Formula & Symmetry & Theory & Remark & Result \\
\hline
Cu2ZnGeSe2S2 & Fmm2 & r2SCAN & - & mean Bader basin volume V$_{Bader}$ of Cu 14.3 Å3; mean Bader basin volume V$_{Bader}$ of Zn 14.0 Å3; mean Bader basin volume V$_{Bader}$ of Ge 14.9 Å3; mean Bader basin volume V$_{Bader}$ of Se 27.5 Å3; mean Bader basin volume V$_{Bader}$ of S 24.1 Å3 \\
Pd14GaTe & Amm2 & r2SCAN & - & density of states at the Fermi energy 1.02 per eV per atom \\
BaRu2In9 & P6/mmm & r2SCAN & - & wavelength of the reflectance dip 650 nm; dip reflectance 55 % \\
Al1 Hf4 Si4 & C2/m, No. 12 & r2SCAN & metallic, and in good metals electrons carry most of the heat & bulk modulus divided by modulus of rigidity 1.65; speed of longitudinal sound waves 5.43 km/s; S-wave velocity V$_{S}$ 3.14 km/s; average sound speed v$_{avg}$ 3.49 km/s; θ$_{Debye}$ 406 K; κ$_{L}$,min 1.0 W/mK \\
Ni(NH3)6(I3)2 & C2/c & r²SCAN+U+rVV10 & - & ΔH$_{f}$ -0.41 eV atom⁻¹ \\
Eu1 Se3 Sr2 & P$\bar{3}$m1, No. 164 & r²SCAN+rVV10 & - & interband ε$_{2}$ at 0.5 eV 3.2; interband ε$_{2}$ at 0.75 eV 1.9; interband ε$_{2}$ at 1 eV 1.2; interband ε$_{2}$ at 1.25 eV 0.92; interband ε$_{2}$ at 1.5 eV 1.0; interband ε$_{2}$ at 2 eV 0.75 \\
B1 Cu1 Hf1 & Cmcm, No. 63 & r2SCAN & - & partial DOS of Hf 5d states at E$_{F}$ per eV and Hf atom 0.46; partial DOS of Cu 3d states at E$_{F}$ per eV and Cu atom 0.065; partial DOS of B 2p states at E$_{F}$ per eV and B atom 0.075 \\
K2AgF3 & Immm & HSE06 & - & computed E$_{gap}$ 4.14 eV \\
Al3 Ga3 Ni10 & Pm, No. 6 & r2SCAN & - & plasma frequency ω$_{p}$ 3.88 eV; v$_{F}$,rms 3.73 ×10⁵ m/s; resistivity–mean free path product (ρλ) 13.4 ×10⁻¹⁶ Ω m²; plasma frequency along the direction where it is lowest 3.51 eV; highest plasma frequency ω$_{p}$ in any direction 4.28 eV; figure of merit ρλ along the optimal transport axis 11.5 ×10⁻¹⁶ Ω m² \\
HfTi2Fe9 & R-3m & r2SCAN & - & ΔH$_{f}$ -0.14 eV atom⁻¹ \\
Cd1 F6 Pd1 Rb1 & Imma, No. 74 & r2SCAN & - & V/N 16.0 A^3/atom \\
Ni1 Sb2 Sc6 & P$\bar{6}$2m, No. 189 & r2SCAN & - & mean Bader basin volume V$_{Bader}$ of Sc 14.1 Å3; mean Bader basin volume V$_{Bader}$ of Ni 34.3 Å3; mean Bader basin volume V$_{Bader}$ of Sb 39.4 Å3 \\
Fe2 Ni1 O8 P2 & P2$_{1}$/c, No. 14 & r²SCAN+U & - & V$_{zz}$(Ni) 1.38 ×10²¹ V/m²; nickel electric field gradient (EFG) asymmetry parameter 0.45; Ni quadrupolar coupling constant C$_{Q}$ (absolute value) 5.40 MHz; highest pure quadrupole resonance frequency of nickel 2.79 MHz; V$_{zz}$(Fe) 16.9 ×10²¹ V/m²; iron electric field gradient (EFG) asymmetry parameter 0.38 \\
Ga1 Pt1 Rh1 Sc1 & I$\bar{4}$m2, No. 119 & r2SCAN & - & interband ε$_{2}$ at 0.5 eV 21; interband ε$_{2}$ at 0.75 eV 18; interband ε$_{2}$ at 1 eV 17; interband ε$_{2}$ at 1.25 eV 16; interband ε$_{2}$ at 1.5 eV 19; interband ε$_{2}$ at 2 eV 19 \\
Au1 Zn2 & Cmcm, No. 63 & r2SCAN & - & small-sphere absorption in water over the 400–700 nm range 14 μm²/μm³; small-sphere absorption in water over the 700–1350 nm range 2.9 μm²/μm³ \\
Ca3Au8Al3 & C2/m & r2SCAN & - & elastic shear modulus 26.6 GPa; modulus of elasticity in tension 71.7 GPa; Poisson's ratio 0.35; crystallographic density D$_{x}$ 10.5 g/cm³; bulk modulus (K) 71.6 GPa; universal elastic anisotropy index 1.0 \\